Calculated properties

Calculations on the reaction Al(SCH3)* + CH3SH(g) → Al(SCH3)2* + H* (on O) at a top Al atom (originally bonded to 3 O) on pristine α-Al2O3(0001) (periodic surface cell, 1.37 nm² in area) with rev-vdW-DF2//r2SCAN+rVV10 (remark: not checked against measurements) yield a reaction energy of the ligand's uptake of -1.99 eV.
Calculations on the reaction Ga(NH3)* + NH3(g) → Ga(NH3)2* at a top Ga atom (originally bonded to 3 F and 2 O) on β-Ga2O3(010) slab with a fluorinated surface holding 11.6 F per nm² (periodic surface cell, 1.37 nm² in area) with ωB97M-V//r2SCAN+rVV10 (remark: not checked against measurements; a state may be metastable; the surface is metastable, as it has a lower form) yield a reaction energy of the ligand's uptake of -0.24 eV.
Calculations on the reaction Zr(NMe2)3* + F* + HNMe2(g) → Zr(NMe2)4* + HF(g) at a top Zr atom (originally bonded to already come out onto the surface, 6.4 Å from its site, and has 6 F) on fluorinated m-ZrO2(-111), F areal density 18.0 × 10¹⁴ cm⁻² (restructured surface, 1.33 nm² supercell) with RPBE//r2SCAN+rVV10 (remark: not checked against measurements; a state may be metastable; includes a rearrangement of the surface; the surface has many rebuilt forms, and lower ones may exist; the surface is metastable, as it has a lower form) yield a reaction energy of the ligand's uptake of 2.81 eV.
With RPBE//r2SCAN+rVV10, we obtain for the reaction HfI3* + F* + HI(g) → HfI4* + HF(g) at a top Hf atom (originally bonded to 5 F and 1 O) on non-crystalline HfO2 with 6.7 F atoms per square nanometre (periodic surface cell, 1.19 nm² in area) (remark: not checked against measurements; a state may be metastable; one patch of a glass that a learned potential made; the surface is metastable, as it has a lower form) a reaction energy of the ligand's uptake of 0.53 eV.
With rev-vdW-DF2//r2SCAN+rVV10, we obtain for the reaction Hf(C2H5)* + F* + C2H6(g) → Hf(C2H5)2* + HF(g) at a top Hf atom (originally bonded to 6 F) on HfF4 (100) (periodic surface cell, 1.52 nm² in area) (remark: not checked against measurements) a reaction energy of the ligand's uptake of 2.77 eV.
With RPBE//r2SCAN+rVV10, we obtain for the reaction TiCl2* + F* + SiCl4(g) → TiCl3* + SiFCl3(g) at a top Ti atom (originally bonded to 4 O and 2 F) on fluorinated anatase TiO2(101) with an F coverage of 10.3 nm⁻² (periodic surface cell, 1.16 nm² in area) (remark: not checked against measurements; a state may be metastable) a reaction energy of the ligand's uptake of 0.46 eV.
Calculations on the reaction ZrBr2* + F* + HBr(g) → ZrBr3* + HF(g) at a top Zr atom (originally bonded to 6 F) on (-111) surface of β-ZrF4 (periodic surface cell, 1.80 nm² in area) with rev-vdW-DF2//r2SCAN+rVV10 (remark: not checked against measurements; a state may be metastable) yield a reaction energy of the ligand's uptake of 0.49 eV.
With r2SCAN+rVV10, we obtain for the reaction Ga* + F* + C2H6(g) → Ga(C2H5)* + HF(g) at a top Ga atom (originally bonded to 5 F) on fivefold site of GaF3(01-12) (periodic surface cell, 2.01 nm² in area) (remark: not checked against measurements; a state may be metastable) a reaction energy of the ligand's uptake of 1.41 eV.
With ωB97M-V//r2SCAN+rVV10, we obtain for the reaction La* + F* + SiI4(g) → LaI* + SiFI3(g) at a top La atom (originally bonded to 9 F) on LaF3 (0001) (periodic surface cell, 1.33 nm² in area) (remark: not checked against measurements) a reaction energy of the ligand's uptake of -0.80 eV.
With ωB97M-V//r2SCAN+rVV10, we obtain for the reaction Hf* + F* + HCl(g) → HfCl* + HF(g) at the added Hf atom (originally bonded to 6 F) on HfF4(100) + 1 HfF4 unit (periodic surface cell, 1.52 nm² in area) (remark: not checked against measurements) a reaction energy of the ligand's uptake of 0.24 eV.
With HSE06-D3(BJ)//r2SCAN+rVV10, we obtain for the reaction Sc* + F* + H(Me2amd)(g) → Sc(Me2amd)* + HF(g) (Me2amd = N,N'-dimethylacetamidinate) at a top Sc atom (originally bonded to 5 F) on fivefold site of ScF3(100) (periodic surface cell, 1.62 nm² in area) (remark: not checked against measurements) a reaction energy of the ligand's uptake of -0.24 eV.
Calculations on the reaction Mn* + pyridine(g) → Mn(py)* (py = pyridine) at a top Mn atom (originally bonded to 5 Cl) on MnCl2 (10-14) (periodic surface cell, 1.58 nm² in area) with rev-vdW-DF2//r2SCAN+rVV10 (remark: not checked against measurements) yield a reaction energy of the ligand's uptake of -1.12 eV.
Calculations on the reaction Zn* + Hacnac(g) → Zn(acnac)* + H* (on O) (acnac = 4-iminopent-2-en-2-olate) at a top Zn atom (originally bonded to 3 O) on wurtzite-type ZnO(10-10), clean surface (periodic surface cell, 1.34 nm² in area) with r2SCAN+rVV10 (remark: not checked against measurements) yield a reaction energy of the ligand's uptake of -2.20 eV.
Calculations on the reaction Zr* + Hacac(g) → Zr(acac)* + H* (on O) at a top Zr atom (originally bonded to 6 O) on bare monoclinic ZrO2(-111) (1.33 nm² cell) with r2SCAN+rVV10 (remark: not checked against measurements) yield a reaction energy of the ligand's uptake of -2.66 eV.
With RPBE//r2SCAN+rVV10, we obtain for the reaction SnCl* + F* + SiCl4(g) → SnCl2* + SiFCl3(g) at a top Sn atom (originally bonded to 6 F) on SnF4 (001) (periodic surface cell, 1.65 nm² in area) (remark: not checked against measurements; a state may be metastable) a reaction energy of the ligand's uptake of -0.06 eV.
With r2SCAN+rVV10, we obtain for the reaction In(HCOO)2* + F* + HCOOH(g) → In(HCOO)3* + HF(g) at a top In atom (originally bonded to 6 F) on InF3(01-12) (1.17 nm² cell) (remark: not checked against measurements; a state may be metastable) a reaction energy of the ligand's uptake of 0.10 eV.